First-principles data

crystal & space group & functional & remark & result & experimental value \\
\hline
Ni2HgGe & Fm-3m & MACE-MPA-0 (machine-learned potential) & without LO-TO splitting & highest phonon wavenumber at q = 0 (without LO–TO splitting) 148 cm-1 & - \\
BiNbO$_{6}$Pb$_{2}$ & #123 & GGA-PBE & - & volume per atom 15.6 Å³/atom & - \\
Ge$_{2}$Si$_{3}$Sn & #156 & revPBE+SOC & - & volume per atom 24.3 Å³/atom & - \\
HfTiO4 & P21/m & HSEsol & - & computed electronic band gap 4.81 eV & HfTiO4 (orthorhombic, Pbcn): optical gap = 3.42 eV (film, annealed, indirect allowed transition, XPS Hf:Ti 0.38:0.62, optical absorption) \\